DFT results

MnCdZnO3 in P-3m1 by r2SCAN meta-GGA (remark: not the ground state) -> formation energy -1.52 eV per atom
BaCu₂S₂ in No. 164 by r2SCAN meta-GGA -> formation energy -1.05 eV per atom
NbHfCN in No. 160 by TM -> formation energy -1.25 eV per atom
HfTaMo₄ in No. 65 by PET-MAD-S 1.6 (machine-learned potential) -> formation energy -0.15 eV per atom
CoPd5GeSi2 in Amm2 by AM05 (remark: doubtful: it includes the strain energy of another functional's geometry) -> formation energy -0.62 eV per atom
ZnPbHg₂SeTe₃ in No. 25 by HSE06 hybrid DFT -> formation energy -0.33 eV per atom
PdAl₆Ge₂ in No. 189 by DFT-LDA -> formation energy -0.21 eV per atom
Mg3Pt2ZnGa3 in P-62m by GGA-PBEsol -> formation energy -0.52 eV per atom
LaAu2Pb2 in I4/mmm by WC -> formation energy -0.34 eV per atom
CrAu₃ in No. 221 by vdW-DF2 -> formation energy 0.00 eV per atom
RuCuGaAl in No. 216 by OFR2 -> formation energy -0.26 eV per atom
FePb₂ in No. 69 by DFT-LDA -> formation energy 0.28 eV per atom
Ge₂Si₅C in No. 38 by HSE06 hybrid DFT -> formation energy 0.30 eV per atom
MgCuPd₂ in No. 123 by GGA-PBEsol -> formation energy -0.45 eV per atom
RuCo3Ni2 in P3m1 by LAK (remark: doubtful: it includes the strain energy of another functional's geometry) -> formation energy 0.10 eV per atom
CrFe₄ in No. 139 by TM (remark: doubtful) -> formation energy 0.05 eV per atom